{"compound": "Al3BSb2As2", "space_group": "Amm2, #38", "method": "r²SCAN", "D_calc [g cm⁻³]": 4.277, "average nearest-neighbor distance [Å]": 2.373, "unit cell dimension a [Å]": 4.026, "cell length b [Å]": 8.122, "unit cell dimension c [Å]": 11.52, "average Sb nearest-neighbor distance [Å]": 2.317}